DFT results

tetragonal ErPaN$_2$Se (I4mm, No. 107) | HSE06 (remark: 4f levels left out) | calculated E$_g$^dir 2.67 eV | calculated band gap including spin-orbit coupling 2.30 eV | calculated SOC-corrected minimum direct gap 2.38 eV
monoclinic ordered CsLiPS$_3$ (C2/m, No. 12) | r2SCAN+rVV10 shifted to the HSE06 gap | photon energy at which the direct absorption coefficient reaches 1 μm⁻¹ 3.93 eV | calculated offset of the absorption onset above the band gap 0.28 eV | photon energy at which the direct absorption coefficient reaches 10 μm⁻¹ 4.68 eV | direct-transition absorption coefficient α(589 nm) 0.00 per μm | maximum theoretical PV efficiency for a 0.5-micrometer-thick absorber (direct absorption only) 0.1 %
LiAgS (Cmme) | r²SCAN | calculated E$_g$^dir 2.68 eV
Y3Mg3IrCuGa (P-6) | r²SCAN | DOS at E$_F$ 0.75 per eV per atom